When cubic ruthenium (Ru) (space group No. 225) (tensile axis [100], superimposed isotropic tension held at 2 GPa, remaining stresses relaxed, with the hydrostatically expanded crystal as the stress and strain reference) is calculated with DFT-r2SCAN (remark: past the first instability in r2SCAN), the transverse strain (perpendicular to the load and to [010], at 7.5% tensile strain) is -2.0 %, the transverse strain (perpendicular to the load and to [010], at 10% tensile strain) is -2.6 %, the transverse strain (perpendicular to the load and to [010], at 12.5% tensile strain) is -3.1 %, the transverse strain (perpendicular to the load and to [010], at 15% tensile strain) is -3.5 %, the transverse strain (perpendicular to the load and to [010], at 17.5% tensile strain) is -3.9 % and the transverse strain (perpendicular to the load and to [010], at 20% tensile strain) is -4.4 %. We ran r2SCAN molecular dynamics on a recoiling N atom in BN (hexagonal BN structure, bonded to 3 B, 192-atom cell at 0 K, at r2SCAN+rVV10's lattice, kicked about 3° off [0001], 88° from pointing at a bonded neighbour, on a line that passes 0.2 Å from the B atom 3.2 Å ahead, one trajectory after a recoil of 32.6 eV) and found that its kinetic energy of the struck atom (at 2.65 fs) is 31.02 eV, its kinetic energy of the struck atom (at 3.72 fs) is 29.42 eV, its kinetic energy of the struck atom (at 5.36 fs) is 26.22 eV, its kinetic energy of the struck atom (at 7.66 fs) is 21.21 eV, its kinetic energy of the struck atom (at 11.57 fs) is 12.11 eV and its kinetic energy of the struck atom (at 17.4 fs) is 2.04 eV. When Sb on Ge's site next to Si on Ge's site in rutile GeO2 (space group P42/mnm) (charge +1, C2v symmetry) is calculated with RPBE at r2SCAN's lattice, the mean distance from Si to 4 O neighbours (for the defect's Si) is 1.783 Å. When the Si-O bond-breaking step in the wet etch of Si(CH3)(OH)2-OSi(OH)3 (low-k organosilicate glass cluster model) by aqueous HF with H3PO4 (microsolvated by 3 additional H2O, c(preassociated etchant) = 1 mol/L, associative path) is calculated with PBE0-D3(BJ)/SMD//B3LYP-D4 (remark: this method missed its lab check), the Gibbs energy barrier at 25 °C (largest rise from the reactants or any minimum reached first) is 59.3 kJ/mol and the log10 of the Eyring rate per bond in s⁻¹ (25 °C, 1 mol/L of preassociated etchant) is 2.4. We ran rev-vdW-DF2 on solid C2H9B3Cl2N4 (SMILES CN(C)B1NB(Cl)NB(Cl)N1) (4 formula units per primitive cell of the P-1 molecular crystal) (remark: this method missed its lab check on differences between like compounds; probably too high, as the crystal has no thermal expansion or disorder; a very soft mode may overstate the entropy and pressure) and found that its sublimation entropy at 298 K and 1 bar is 204 J/(mol K). We ran DFT-HSE06 on the Al–C complex (Al_Si–C_i) in diamond cubic silicon (space group No. 227) (net magnetization 1 μB (q = 0), 0 μB (q = -1), metastable geometry for q = -1) and found that its transition level above valence band (0/-1) is 0.92 eV and its transition level below conduction band (0/-1) is 0.22 eV. When the reaction Ir(C2H4)2(Cp)* → Ir(C2H4)(Cp)* + C2H4* on Ir(111) precovered with 1.2 (Cp) per nm² (surface cell area 1.61 nm²) is calculated with rev-vdW-DF2 (remark: this method missed its lab check on clean surfaces' barriers; no saddle was found on the path; it binds differently on the clean surface; the clean surface's value is doubtful), the energy of the proposed path's top less that on the clean surface, both relative to the gas is 0.56 eV. We ran r2SCAN+rVV10 on AlN(0001) with 75% of the surface Al atoms terminated by NH2 and 25% by NH3, after adsorption of 1.0 HCl/nm² (1.00 nm² surface cell) (remark: a rebuilt layer, which a real surface needn't reach; the polar slab has an unscreened field) and found that its highest occupied level of the slab's upper half (relative to vacuum) is -5.71 eV and its lowest unoccupied level of the slab's upper half (relative to vacuum) is -1.31 eV. We ran r2SCAN ΔSCF on r2SCAN+rVV10 geometries on an O atom (bonded to Ru; accepting an H bond from N; one of 2 alike) of intact adsorbed RuO4 on TiN(111) with NH adsorbed at 100% of the lattice positions that the next N atoms would occupy (adsorption density 1.08 nm⁻²) (remark: its lab check passed, but had no case like this; an idealized termination; a bond of the surface opens) and found that its core-level O 1s binding energy (from the Fermi level, calibrated to one measured line) is 529.43 eV. We ran DFT-r2SCAN on a Zn atom (bonded to 4 O; 3.22 Å from the defect) at an O vacancy (charge 0; the missing O was bonded to 3 Ga; nearest metals Ga at 1.5 Å, Ga at 1.9 Å, Ga at 2.1 Å, Zn at 3.2 Å and Zn at 3.6 Å) in amorphous GaZnO_x (Ga/Zn = 1/1) (remark: such values missed their lab check; a learned potential made the glass; includes a lasting rearrangement of the glass; the sign means little, as η is near 1) and found that its quadrupole coupling C_Q of ⁶⁷Zn is 25.9 MHz and its field-gradient asymmetry η is 0.97. When the reaction Ru(CO)4* → Ru(CO)3* + CO* on Ru/Si-terminated CsCl-type RuSi(110) precovered with 6.2 CH3 per nm² (0.97 nm² cell) is calculated with harmonic transition-state theory on optB88-vdW//rev-vdW-DF2 (remark: the same calculation in rev-vdW-DF2 missed its lab check on clean surfaces' barriers; the surface itself rearranges; an adsorbed state may be short-lived; the layer rearranges into a higher form than its reference, and a lower one may exist; no saddle, as the path falls straight to the products; may be too fast, as any rise to the separated fragments isn't counted), the log10 of the forward rate constant in s⁻¹ (200 °C) is 13.0, the log10 of the forward rate constant in s⁻¹ (300 °C) is 13.1 and the log10 of the forward rate constant in s⁻¹ (400 °C) is 13.1. We ran rev-vdW-DF2 on the reaction AlCl3* → AlCl2* + Cl* on Al-terminated RuAl(100) precovered with 1.9 PF3 per nm² (1.07 nm² cell) and found that its Al-Cl distance in the transition state (breaking bond) is 3.25 Å, its magnitude of the transition state's imaginary frequency (rigid slab) is 58 cm-1, its net Bader charge on the adsorbate in the transition state is -0.46 e and its zero-point correction to the forward barrier is -0.01 eV.